Q: What does r2SCAN on r2SCAN+rVV10 geometries give for the 6-cation-layer unsupported (010) slab of polar Pmn2_1 HfO2 (hkl in the 3.4 × 5.1 × 3.8 Å cell setting, 2 H2O/26 Å² adsorbed on each face) (remark: not checked against measurements)?
A: The formation energy relative to monoclinic P21/c bulk and gas-phase H2O at 0 K is 128.7 meV per cation and the parent bulk phase energy with the monoclinic (P21/c) bulk set to zero is 125.0 meV per cation.